Calculated properties

- Sr3Al2NbO9 in P-3m1: DFT-r2SCAN NN Al–O separation 1.91 Å, NN Nb–O separation 1.98 Å, NN Sr–O separation 2.69 Å